Calculations on Ti9Cr4Ni (P63/mmc) with r²SCAN yield a saturation magnetisation μ_0M_s of 0.081 T and a Fermi-level spin polarization of -58 %. With r²SCAN, we obtain for Ba5Au2Zn (I4/mcm) a saturation magnetisation μ_0M_s of 0.004 T and a Fermi-level spin polarization of -29 %.